- (010) iridium monoboride surface [Pnma, No. 62], 5.7 Å film: HSEsol work function 5.34 eV
- (010) Fe$_4$ZnGa surface [C2/m, No. 12], 8.1 Å film: optB88-vdW work function 4.52 eV
- PrCu2Sn2 (100) [P4/nmm, no. 129], slab thickness = 6.6 Å: PBEsol+SOC work function 3.75 eV
- (110) SrMg$_3$La$_2$ surface [P4/mmm, No. 123], 11.3 Å film: MS1 work function 2.94 eV
- HfNb$_2$Si$_2$, (100)-oriented slab, about 10 Å thick (on the ordered crystal's own axes), with Zr for the outermost Nb: vdW-DF-cx work function 3.32 eV
- (001) La$_3$GeS$_2$ surface [Immm, No. 71], 12.5 Å film: DFT-LDA work function 2.61 eV
- ZrPdGe [Pnma], (010) surface, 7.9 Å film: DFT (r2SCAN) work function 4.28 eV
- Ta4Ru [I4/m], (110) surface, 5.1 Å film: MGGAC work function 4.21 eV
- TaPd$_2$, (001)-oriented slab, about 12 Å thick, with Ag for the outermost Pd: DFT (PBEsol) work function 4.57 eV
- (100) LaNi$_2$BiAs surface [P4/nmm, No. 129], 8.8 Å film: v2-sregTM (remark: doubtful: the cells may differ in a second way, such as a distortion that only some of them made, so their differences needn't come from the stated change) work function 3.97 eV
- WSeTe, Ga$_\text{W}$ defect in a sheet, 25% Ga: PBEsol+SOC (remark: doubtful) work function 5.11 eV
- Pt$_5$In, (010)-oriented slab, about 8 Å thick ({110} on the underlying cubic axes), with Pd for the outermost Pt: hybrid DFT (HSE06) work function 4.74 eV
- La2AgSi2 [C2/m], (010) surface, 6.6 Å film: DFT (PBEsol) work function 3.37 eV
- Hf3Co2Zn3 [P-62m], (10-10) surface, 17.4 Å film: DFT (PBEsol) work function 3.97 eV
- (101) Zr$_4$CoPd surface [P4/mcc, No. 124], 6.2 Å film: HSE12 work function 3.52 eV
- Sc4CN [C2/m], (010) surface, 8.1 Å film: hybrid DFT (HSE06) work function 3.13 eV
- Ta$_3$Mo$_2$Rh, (010)-oriented slab, about 13 Å thick ({110} on the underlying cubic axes), with Cr for the outermost Mo: hybrid DFT (HSE06) (remark: doubtful: the result may owe much to the strain of another method's geometry) work function 4.35 eV
- Mn$_2$Bi$_3$, (0001)-oriented slab, about 9 Å thick, with Cr for the outermost Mn: HSE03 work function 3.68 eV
- (11-20) Sc$_4$Cu$_2$ZnAl surface [R-3m, No. 166], 4.6 Å film: hybrid DFT (HSE06) work function 3.61 eV
- (100) TaPd$_3$ surface [P2$_1$/m, No. 11], 9.5 Å film: DFT (PBEsol) work function 4.90 eV
- ZrAuGa, (11-20)-oriented slab, about 9 Å thick, with Zn for the outermost Au: SOGGA work function 4.51 eV
- (0001) Ir$_3$Al$_4$ surface [R-3m, No. 166], 20.2 Å film: DFT-LDA work function 4.68 eV
- (11-20) Ba$_2$Ga$_3$Si surface [P-6m2, No. 187], 8.6 Å film: hybrid DFT (HSE06) work function 3.11 eV
- (001) ScIrGa surface [Pnma, No. 62], 7.5 Å film: DFT (PBEsol) work function 3.56 eV
- (010) TeSe surface [P2$_1$2$_1$2$_1$, No. 19], 13.1 Å film: DFT (PBEsol) work function 4.92 eV
- (010) Ag$_5$SnSe$_6$ surface [C2/m, No. 12], 11.6 Å film: hybrid DFT (HSE06) work function 5.18 eV
- (11-20) LiZrSe$_2$ surface [P-3m1, No. 164], 11.0 Å film: r²SCAN+SOC work function 4.27 eV
- (110) Ca$_3$Pd$_2$Ag surface [P4/mmm, No. 123], 7.5 Å film: DFT (r2SCAN) work function 3.07 eV
- (11-20) ScAu$_2$AgGa$_2$ surface [P-3m1, No. 164], 6.7 Å film: hybrid DFT (HSE06) work function 4.58 eV
- CoNiAs [Pnma], (010) surface, 5.2 Å film: v2-sregTM work function 4.71 eV
- (111) Hf$_6$Al$_2$N surface [Fm-3m, No. 225], 20.1 Å film: TM work function 4.31 eV
- TiV2WN2 [Imm2], (100) surface, 7.9 Å film: r²SCAN+SOC work function 3.65 eV